First-principles data

wurtzite GaN [P63mc], Fe on Ga's site next to Zn on Ga's site, charge 0, spin 2, about C1 symmetry, nucleus: Ga with 4 N at 1.94 to 1.99 Å, 3.19 Å from the atom with the most spin
functional: HSE
e²qQ/h for ⁶⁹Ga: 13.9 MHz
quadrupole asymmetry parameter: 0.22
Voronoi spin population of the atom: 0.005 electrons
s contribution to the site's PAW-sphere spin magnetisation: 0.003 electrons
l = 1 component of the spin population in the atom's PAW sphere: 0.002 electrons
atomic d spin population ρd (PAW sphere): -0.001 electrons